DFT results

DFT-PBEsol run on monoclinic lithium metagermanate (P21/c) finished: magnetization M = 0.00 μB per atom
r2SCAN+D3 run on AsCl5 (R3m) finished: calculated density = 2.31 g/cc
r2SCAN+rVV10 run on monoclinic Be11C4N2 (C2/m) finished: enthalpy of formation = -0.53 eV per atom
hybrid DFT (HSE06) run on tetragonal MgHgTe2 (P-4m2) finished: magnetization M = 0.00 μB per atom
r2SCAN0 run on tetragonal Sr3Sc2O5Cl2 (I4/mmm) finished: computed VBM–CBM gap = 6.98 eV
HSE06+D3 run on tetragonal CsLa2Br5 (I4/mcm) finished: computed direct band gap = 0.78 eV, calculated density = 5.34 g/cc, formation energy ΔE_cp relative to the most competing phases = 45 meV/atom
DFT-PBE run on orthorhombic Nd3B2N4 (Immm) finished: volume per atom = 13.6 Å³ per atom
DFT-PBE run on hexagonal Zr3Os4Si2 (P-62m) finished: volume per atom = 16.7 Å³ per atom